Computed values

r2SCAN meta-GGA run on cubic ZnNiP (F-43m) finished: Ni–P nearest-neighbor distance = 2.36 Å, Ni–Zn nearest-neighbor distance = 2.36 Å